Calculated properties

Task: estimate the G0W0@ωB97X-D3(BJ)//ωB97X-D3(BJ) result for gaseous BMe2(OH) (name: hydroxydimethylborane) (remark: not checked against measurements).
Answer: ionization energy of occupied level 9, counted from the highest, degenerate levels grouped 22.3 eV, ionization energy of occupied level 10, counted from the highest, degenerate levels grouped 23.1 eV and ionization energy of occupied level 11, counted from the highest, degenerate levels grouped 32.0 eV

Q: What does G0W0@ωB97X-D3(BJ)//ωB97X-D3(BJ) give for gaseous GeH3(NHMe) (name: (methylamino)germane) (remark: not checked against measurements)?
A: The ionization energy of occupied level 9, counted from the highest, degenerate levels grouped is 21.8 eV and the ionization energy of occupied level 10, counted from the highest, degenerate levels grouped is 27.2 eV.

Task: estimate the G0W0@ωB97X-D3(BJ)//ωB97X-D3(BJ) result for gaseous Si(O)MeF (name: fluoro(methyl)oxosilicon) (remark: not checked against measurements).
Answer: ionization energy of occupied level 9, counted from the highest, degenerate levels grouped 24.2 eV, ionization energy of occupied level 10, counted from the highest, degenerate levels grouped 28.8 eV and ionization energy of occupied level 11, counted from the highest, degenerate levels grouped 38.2 eV